First-principles data

Crystal  Symmetry  System  Method  Remark  Result
KIrF₆ (112̄0) surface  R3̄m  11.4 Å thick film  DFT (LDA)  -  largest local magnetic moment (spin contribution) 1.190 μB
CuSnSbSe3  P21/m  neutral Sb vacancy, 24-atom cell, from the pure elements  DFT-HSE06  doubtful: it includes the strain energy of another functional's geometry  energy of formation 1.52 eV
Sr₂Ag₃ZnAl₄  P4̄m2  -  DFT (LDA)  -  formation energy per atom -0.30 eV per atom
Ga4Ge4TeS3  Pm  -  rev-vdW-DF2  -  calculated density 4.526 g cm⁻³; average nearest-neighbour interatomic distance 2.426 Å; unit-cell edge length a 6.699 Å; lattice parameter b 3.886 Å; unit-cell edge length c 11.39 Å; lattice parameter β (conventional cell) 101.2 °
LaPdSn₂ (001) surface  Cmcm  4.6 Å thick film  DFT-r2SCAN  -  work function φ 4.26 eV
Cs₂PdTeSe  Pmc2₁  -  DFT-PBEsol  doubtful: the cell and its end members may not have kept one structure  formation energy referenced to the Pbam phases of Cs₂PdTe₂ and Cs₂PdSe₂ 5.476 meV atom⁻¹
Rb₂Ni₃S₄ (110) surface  Fmmm  5.0 Å thick film  DFT-r2SCAN  -  average nearest-neighbour interatomic distance 2.376 Å; height difference between the highest and lowest nuclei in the film 5.238 Å; minimum atomic pair distance r_min 2.046 Å
PdAuNiSn2  P3m1  -  DFT-r2SCAN  -  formation energy per atom -0.22 eV per atom
Co2CuAl3  P4/mmm  (101) surface, 8.1 Å film  DFT-HSE06  doubtful: the cells may be in different spin or electronic states, so their differences needn't come from the stated change  magnetization M 0.38 Bohr magnetons per atom
perovskite YScO₃ (001) surface  -  8.1 Å thick film  DFT-HSE06  -  computed lowest direct bandgap 5.096 eV
FeSi-type CoSi  -  Be incorporated on the Co sublattice (Be_Co), 1 out of 16  PBEsol+DMFT  -  highest long-lived on-site d-electron moment in the paramagnetic (PM) phase 0.090 μB; maximum instantaneous local moment of a d shell 1.316 μB
KCrC₄H₄O₁₀  C2/m  neutral O monovacancy (V_O) (site 2 of 3), 40-site supercell  r²SCAN+rVV10  -  total spin magnetic moment of the cell 6 μB; largest local magnetic moment (spin contribution) 2.592 μB
La5GeSe4  I4/m  neutral La vacancy (next to 1 Ge and 5 Se), 30-atom cell  rev-vdW-DF2  -  DOS within ~0.4 eV of E_F 0.370 states/eV per atom
TiPt₂Cu (100) surface  I4/mmm  5.8 Å thick film  DFT-PBEsol  -  surface energy per unit area 2.65 J/m²
Pb₃SnS₃Se  Cm  -  HISS  -  computed largest energy gap near the Fermi level 0.437 eV; computed HOMO-LUMO energy gap ΔE_HL 0.437 eV
PdTl₂Br₂Cl₄ (100) surface  I4/mmm  10.4 Å thick film  DFT-HSE06  -  computed lowest direct bandgap 1.817 eV